When a surface W atom (bonded to 10 W, and to O and Si of the adsorbate; 0.1 Å above the adsorbate-free surface's top heavy atom) beside intact adsorbed Si(OEt)4 on clean W(110) (θ = 0.88 nm⁻²) is calculated with r2SCAN+rVV10 (remark: partly dissociated, with a bond stretched by over 18%; at best metastable, as a reacted form is lower), the minimum bond distance r_min(W–W) is 2.72 Å, the longest W–W bond length is 3.24 Å, the substrate–adsorbate bond distance d(W–O) is 2.32 Å and the substrate–adsorbate bond distance d(W–Si) is 2.57 Å.